Calculated properties

compound	case	method	average distance from germanium to the coordinated carboxyl oxygen [Å]	Ge–O(H) bond length (avg.) [Å]	mean germanium–oxygen distance for inner-sphere water ligands [Å]	no. of H-bonds donated to outer H₂O	H-bond count with outer waters (solute as acceptor)
aqueous-phase [Ge(C3H2O4)2(OH)(H2O)]−	octahedral, singlet, ligand bound by 4 carboxyl O; ligand, in any protonation state: malonate	B3LYP-D4/C-PCM with 12 explicit outer waters	1.912	1.818	1.947	3	8